Within PET-MAD-S 1.6+D3(BJ) (machine-learned potential), In7As3Sb4 (space group No. 160) is found to have a C44 of 19.83 GPa, a VRH Poisson's ratio of 0.304, a theoretical Vickers hardness (H_v, empirical model) of 3.364 GPa, a longitudinal sound speed in the polycrystalline material of 3.725 km/s, a speed of sound (shear waves, polycrystal) of 1.977 km/s and a Debye characteristic temperature from elastic data of 208.2 K.
Within PBEsol, In6NP4As (space group No. 156) is found to have a cell volume per atom of 24 Å³ per atom.